Task: estimate the HSE06 hybrid DFT result for SnSTe (I212121) (-3% uniaxial strain along [100], other dimensions held).
Answer: mean nearest-neighbour (NN) spacing 2.526 Å, shortest center-to-vertex distance in the Te coordination polyhedron 2.739 Å and longest Te–neighbour distance in the first coordination sphere 2.739 Å

Q: What does HSE06 hybrid DFT give for Ca<sub>2</sub>AsF (Pmmn)?
A: The calculated direct gap E<sub>g</sub>,dir is 1.775 eV.